First-principles data

KHCl2 in P2_1/m by LDA (remark: doubtful: it includes the strain energy of another functional's geometry) -> enthalpy of formation -1.42 eV atom⁻¹
Ac2O3 in P-3m1, -3% biaxial (0001) strain at constant perpendicular cell length by r²SCAN -> harmonic mean of the directional hole effective masses 1.107 m0, E(ε) − E(0) 34.87 meV atom⁻¹, mean in-plane stress σ∥ (positive = tensile) -10.61 GPa
Ba2AgIn7 in P-4m2 by WC+SOC -> N(E) within ~0.2 eV of EF 0.389 states/eV per atom
MgNi2Ga in Pm-3m by GGA-PBEsol -> volume 12.7 Å³/atom
Ba3ZnO4 in R-3c by GGA-PBEsol (remark: without LO-TO splitting) -> top zone-centre optical mode 569 cm⁻¹
MnFe2Ni in P4/mmm, biaxially strained by +1.6% in the (001) plane by GGA-PBEsol (remark: doubtful) -> a-axis lattice constant 2.481 Å, c lattice constant 6.929 Å, density 8.770 g/cc, average nearest-neighbour interatomic distance 2.458 Å, shortest Fe–neighbor distance in the first coordination shell 2.450 Å, longest Fe bond length in the first coordination shell 2.482 Å
VFe2B4 in Immm by GGA-PBEsol -> magnetic moment 0.32 Bohr magnetons per atom
MnCN2 in P6_3/mmc by SevenNet-l3i5 (machine-learned potential) (remark: not the ground state) -> bulk elastic modulus 64 GPa
SrGaAlSe4 in P4/nbm by MACE-MPA-0 (machine-learned potential) (remark: without LO-TO splitting) -> top zone-centre optical mode 375 cm⁻¹
MnFe3Te4 in P-42m by mBEEF -> magnetic moment 0.01 Bohr magnetons per atom
ScAgNiGa in P-6m2 by revTPSS -> theoretical E_gap 0.00 eV
Ti3V2N4 in C2/m by PET-MAD-S 1.6 (machine-learned potential) -> volume 9.9 Å³/atom
Au3Ni5 in I-4m2, spins ferromagnetic by GGA-PBEsol -> theoretical E_gap 0.00 eV
YClAt2 in R3m by r2SCAN+rVV10 -> enthalpy of formation -1.82 eV atom⁻¹
Mg4Zn3O7 in R3m by rigid-ion Morse (force field) -> G_Hill 105.8 GPa, Hill-averaged Young's modulus 264.6 GPa, energy relative to the R-3m ordering with 14% unlike pairs -0.135 meV atom⁻¹, isotropic Poisson ratio (VRH) 0.251, longitudinal sound speed in the polycrystalline material 7.855 km/s, S-wave velocity of the polycrystalline material 4.528 km/s
Li3N in Pm-3m by LDA -> bulk elastic modulus 46 GPa
CoNi5Al2 in I4/mmm by PET-OMat-S (machine-learned potential) -> elastic tensor component C44 119.5 GPa, isotropic Poisson ratio (VRH) 0.311, longitudinal sound speed in the polycrystalline material 6.146 km/s, S-wave velocity of the polycrystalline material 3.218 km/s, Debye temperature ΘD from the average sound velocity 478.1 K
SrCa2PbTe4 in P2/m by SevenNet-l3i5 (machine-learned potential) -> enthalpy of formation -1.36 eV atom⁻¹
CaAg2Si2 in I4/mmm by HSE -> N(E) within ~0.2 eV of EF 0.243 states/eV per atom
cotunnite HfO2 in Pnma, -3% biaxial strain in the (001) plane by GLLB-SC (remark: doubtful) -> harmonic mean of the directional hole effective masses 1.062 m0
Hg2BeSTe2 in I-4m2 by PET-MAD-S 1.6 (machine-learned potential) -> lowest q = 0 optical phonon frequency ν_opt (minus sign if imaginary) 28.79 cm⁻¹
AgScPt2Ga2 in P-3m1 by HSE (remark: doubtful: it includes the strain energy of another functional's geometry) -> enthalpy of formation -0.84 eV atom⁻¹
MgZrPt4Ga2 in Amm2 by GGA-PBEsol -> enthalpy of formation -0.82 eV atom⁻¹
KHgCl3 in Pm-3m by r²SCAN -> density 3.929 g/cc, average nearest-neighbour interatomic distance 2.853 Å, a-axis lattice constant 5.269 Å, average distance from the Cl site to its 2 nearest neighbors 2.634 Å
SnS2 in P2_1/c, biaxially strained by -1% in the (100) plane by HSE06+D3 -> volume 28.9 Å³/atom
Mg2ZrHfN4 in P2/m by r²SCAN -> volume 11.3 Å³/atom
SrMnIn3 in Pm-3m by N12-SX -> largest local magnetic moment (spin contribution) 2.937 Bohr magnetons
Na4HgP2 in R-3m, under uniaxial strain of +0.75% in the [0001] direction by GGA-PBEsol -> lowest q = 0 optical phonon frequency ν_opt (minus sign if imaginary) 47.66 cm⁻¹
Ti5C4N in Immm, biaxially strained by +2.25% in the (010) plane by revTPSS -> N(E) within ~0.2 eV of EF 0.207 states/eV per atom
Au2HgSiSeTe3 in P1 by PET-OMAD-S (machine-learned potential) -> enthalpy of formation 0.01 eV atom⁻¹
TiSn2PtS8 in Cm, at p = 4 GPa by r2SCAN+rVV10 -> a-axis lattice constant 22.05 Å, b-axis lattice constant 3.542 Å, c lattice constant 6.183 Å, density 5.275 g/cc, average nearest-neighbour interatomic distance 2.430 Å, shortest Pt–neighbor distance in the first coordination shell 2.381 Å
SrLa2NbO6 in R-3 by LAK (remark: doubtful: it includes the strain energy of another functional's geometry) -> enthalpy of formation -3.29 eV atom⁻¹